According to DFT-PBEsol, Ga7AlN8 (Cm) has a CBM effective mass of 0.19 m0.
According to DFT-r2SCAN, andalusite (Al2SiO5) (at p = 8 GPa) has a CBM effective mass of 0.48 m0.
According to MS2, Ba2SrSn2O7 (I4/mmm) (at p = 10 GPa) has a CBM effective mass of 0.37 m0.
According to r²SCAN+D3(BJ), AlSbSe (P21/m) (same cell size and shape as AlAsSe) has a CBM effective mass of 0.57 m0.
According to DFT-PBEsol, Cu4I3Cl (P-43m) has a CBM effective mass of 0.16 m0.
According to MS2, SrCu2GeSe4 (P3221) has a CBM effective mass of 0.10 m0.
According to mBEEF, anatase (TiO2) (+2.25% [001]/[100] shear strain) has a CBM effective mass of 0.66 m0. Experimentally, unstrained TiO2 (anatase, I41/amd) has an electron mass of 1 m_e (smallest effective mass, slightly oxygen-deficient).
According to HSE06+D3(BJ), C5H8F4N2O (C2/c) (remark: doubtful) has a CBM effective mass of 2.32 m0.